According to Stillinger-Weber (force field), Cd5SSe4 [I-4] has an elastic stiffness constant C44 of 37.71 GPa, a ν (Hill average) of 0.249, an isotropic aggregate VP of 4.213 km/s, a shear sound speed (polycrystalline) of 2.434 km/s and an elastic Debye temperature θD of 267.9 K.
According to HSE03+SOC, In₄NAs₃ [No. 25] has a volume of 25 Å³ per atom.
At the MACE-MPA-0 (machine-learned potential) level, ordered Zr₀.₅Ti₁.₅N [No. 74] shows a ΔEf of -1.3 eV atom⁻¹.
At the PBEsol level, NbSrO₃ [No. 140] shows a ΔEf of -3.0 eV atom⁻¹.
According to TM, NiCaGe [No. 129] has a density of states N(E) averaged over approximately EF ± 0.2 eV of 0.716 states/eV per atom.
At the r2SCAN+SOC level, Y2SnC [R-3m] shows a ΔEf of -0.7 eV atom⁻¹.
According to r2SCAN, Sc2NbZn [P4/mmm] has a volumetric mass density of 5.281 g/cm^3, an average nearest-neighbor distance of 2.935 Å, an a of 3.126 Å, a unit cell dimension c of 7.985 Å and a ⟨dNN⟩ (Nb site, 12-fold coordination) of 3.089 Å.
According to PBEsol on HSE06 bands + SOC, ordered Sr₀.₅Ca₀.₅LiP [No. 164] has a direction-averaged μe at room temperature of 48.12 cm²/(V s), a basal-plane electron mobility at room temperature of 60.72 cm²/(V s), an electron mobility along the c axis at room temperature of 22.93 cm²/(V s), a hole mobility at room temperature averaged over x, y and z of 84.53 cm²/(V s), an in-plane (ab) hole mobility at room temperature of 48.94 cm²/(V s) and a hole mobility along the c axis at room temperature of 155.7 cm²/(V s).
At the LDA level, Ti2CAs [P63/mmc] shows a density of states N(E) averaged over approximately EF ± 0.2 eV of 0.564 states/eV per atom.
According to HSE06, CaH₄O₂BrCl [No. 8] has a softest optical mode frequency at q = 0 (negative if unstable) of 41.48 cm⁻¹.
At the PBEsol level, CdCs₂O₂ [No. 139] shows a VRH shear modulus G of 8.86 GPa, an E_VRH of 23.72 GPa, an elastic stiffness constant C11 of 29.28 GPa, an elastic stiffness constant C12 of 15.45 GPa and an elastic stiffness constant C13 of 22.97 GPa.
According to vdW-DF3-opt2, AlNiRuZr [No. 216] has a volume of 15 Å³ per atom.
At the PBEsol level, CaY2Ru [P4/mmm] shows a density of states N(E) averaged over approximately EF ± 0.2 eV of 0.731 states/eV per atom, a VRH shear modulus G of 23.82 GPa, an E_VRH of 61.41 GPa, an elastic stiffness constant C11 of 132.2 GPa, an elastic stiffness constant C12 of 11.45 GPa and an elastic stiffness constant C13 of 24.02 GPa.
At the r2SCAN+D3(BJ) level, 2H-tin disulfide [No. 164] shows an a of 3.658 Å, a unit cell dimension c of 5.945 Å, a volumetric mass density of 4.407 g/cm^3, an average nearest-neighbor distance of 2.569 Å, a min. Sn–1NN distance of 2.569 Å and a distance from tin to the furthest atom in its first coordination sphere of 2.569 Å. Experiment gives it a = 3.644 Å (CdI2 type, single crystal) and a density of 4.49 g/cm³.
At the HISS level, Mo₂YSi₂C [No. 123] shows a computed band-gap energy of 0.0 eV.
According to PET-OMat-S (machine-learned potential), NiCu₂Y₆Mg₃ [No. 65] (-1% biaxial strain in the (010) plane) has a volume of 24 Å³ per atom.
According to HISS+SOC, Ca₃Bi₂ (calcium bismuthide) [No. 148] (remark: doubtful: the gap is so narrow that the bands may be crossed or inverted) has a computed band-gap energy of 0.1 eV.
At the r2SCAN level, MgCa₂O₃ [No. 71] (at 3 GPa) shows a softest optical mode frequency at q = 0 (negative if unstable) of 73.33 cm⁻¹, an ε∞ (isotropic average) of 3.442 and a polarization-averaged long-wavelength refractive index of 1.855.
At the r2SCAN level, Ba₄PIBr₄ [No. 8] shows a maximum zone-centre phonon frequency ω_max of the modelled cell of 201.4 cm⁻¹.
According to BLYP, Zn₂AuPt₃ [No. 123] has a computed band-gap energy of 0.0 eV.
At the HSE06 level, Al5As3Sb2 [I-4m2] shows a computed band-gap energy of 1.6 eV.
According to r2SCAN, In₂SbS [No. 123] has a volumetric mass density of 6.298 g/cm^3, an average nearest-neighbor distance of 2.912 Å, an a of 4.166 Å, a unit cell dimension c of 5.824 Å and a ⟨dNN⟩ (S site, 6-fold coordination) of 2.935 Å.
At the HISS level, tau-manganese aluminum (-0.5% uniaxial strain along [100]) shows a density of states N(E) averaged over approximately EF ± 0.2 eV of 0.315 states/eV per atom, a spin polarization near the Fermi level of -8.77 % and a largest single-site spin moment (m_max) of 4.334 Bohr magnetons. Experiment gives unstrained MnAl (τ, P4/mmm) an ordered moment of 1.94 μB (for Mn).
At the r2SCAN level, wurtzite zinc sulfide [No. 186] (-4.5% uniaxial strain along [1-100]) shows an a of 3.697 Å, a unit cell dimension c of 6.283 Å, a volumetric mass density of 4.216 g/cm^3, an average nearest-neighbor distance of 2.308 Å, a min. S–1NN distance of 2.308 Å and a distance from sulfur to the furthest atom in its first coordination sphere of 2.328 Å. When unstrained ZnS (hexagonal, P63mc) is measured, a = 3.814, c = 6.258 Å. When unstrained ZnS (wurtzite 2H, P63mc) is measured, the density is 4.09 g/cm³ (X-ray density).